Calculated properties

tetragonal SrCaTi2O6 (I-42m) | rigid-ion Morse (force field) (remark: doubtful: the cell and its end members may not have kept one structure) | enthalpy of mixing ΔH_mix from the I4/mcm end members SrTiO3 and CaTiO3: 12.34 meV atom⁻¹